First-principles data

Within PBEsol on HSE06 geometries, a vacancy of O in HfSiO4 [I41/amd] (charge +1, spin 1/2, about Cs symmetry, nucleus: O with 1 Si at 1.61 Å and 2 Hf at 2.13 to 2.29 Å, 1.61 Å from the atom with the most spin, mean of 2 alike) (remark: this charge is never the stable one) is found to have an isotropic ¹⁷O hyperfine constant A_iso of -26.2 MHz, an axial component of the ¹⁷O hyperfine tensor, (A∥ − A_iso)/2 of -8.96 MHz, an eQV_zz/h at the ¹⁷O nucleus of -2.88 MHz and a Voronoi spin population of the atom of 0.055 electrons.

Within ωB97M-V//ωB97X-D3(BJ), gaseous PtF6 (name: platinum hexafluoride) is found to have a ground state multiplicity M of 3.